DFT results

Task: estimate the optB86b-vdW on r2SCAN geometries result for dissolved Zr in NbSi2 [P6222] (rich limits set by the pure elements or spontaneous vacancies, ignoring other compounds) (remark: the same calculation in r2SCAN missed its lab check; this route is in doubt).
Answer: equilibrium activation energy Q for diffusion via Nb vacancies in the Nb-rich limit, measured from its lowest-energy site 8.24 eV and equilibrium activation energy for diffusion by the Nb vacancy mechanism, relative to its most stable site (Si-rich limit) 6.65 eV

Task: estimate the DFT-r2SCAN result for Pd in solid solution in niobium subnitride [P-31m] (rich limits from the elemental reference phases or the onset of spontaneous vacancy formation, neglecting secondary compound phases) (remark: this method missed its lab check).
Answer: equilibrium activation energy Q for diffusion via Nb vacancies in the Nb-rich limit, measured from its lowest-energy site 5.81 eV and equilibrium activation energy for diffusion by the Nb vacancy mechanism, relative to its most stable site (N-rich limit) 4.24 eV